Crystal	Symmetry	Case	Theory	Result	lab value
orthorhombic V2SeS (100)	Pmmn, No. 59	film 8.0 angstroms in thickness	DFT (PBEsol)	WF 4.32 eV	-
orthorhombic CrOCl	Pmmn, No. 59	sheet, 1 layer thick	rVV10	CBM depth below vacuum 5.08 eV	-
stishovite (SiO2)	P4_2/mnm, No. 136	-	DFT (PBEsol)	average electron effective mass 0.43 m_0	SiO2 (amorphous): electron mass 0.5 m_e (film, tunnelling effective mass, thermally grown thin oxide, Fowler-Nordheim tunnelling)
orthorhombic MgZn3F8 (magnesium zinc fluoride)	Immm, No. 71	-	vdW-DF-cx	calculated VBM–CBM gap 4.15 eV	-
cubic Cu4OSe (110)	P-43m, No. 215	film 13.2 angstroms in thickness	HSE06 hybrid DFT	CBM depth below vacuum 4.45 eV	-
rock-salt ZnO	Fm-3m	-	r2SCAN meta-GGA	calculated VBM–CBM gap 1.51 eV	ZnO (P63mc): band gap 3.2 eV (300 K)
trigonal SnGe6Pb	P3m1, No. 156	Bi(Ge) defect (site 4 of 6), 1 out of 24	PET-OMat-S (machine-learned potential)	energy of substitution 0.40 eV	-
6R-PbI2	-	sheet, 3L	r2SCAN+rVV10	E_vac − E_VBM 6.48 eV	-
ζ′-GaAg2	-	-	r2SCAN meta-GGA	unit-cell parameter a 7.711 angstrom; unit cell dimension c 2.930 angstrom	-
AlTaO4	Pbcn	neutral O vacancy (next to 2 Al and 1 Ta), 48-atom cell, from the pure elements	DFT (PBEsol)	energy of formation 6.80 eV	-
cubic TiRuTe (titanium ruthenium telluride)	F-43m, No. 216	Se(Te) defect, 1 out of 8	PET-OMat-S (machine-learned potential)	energy of substitution 0.22 eV	-
orthorhombic Mn2Co2N (manganese cobalt nitride)	Cmmm, No. 65	neutral V(Mn) defect, 25-site supercell	DFT (PBEsol)	N(E) within ~0.4 eV of E_F 0.956 states/eV per atom; spin polarization near E_F 9.59 %; net μ_spin per cell 28.53 Bohr magnetons; maximum site-projected spin moment 2.068 Bohr magnetons	-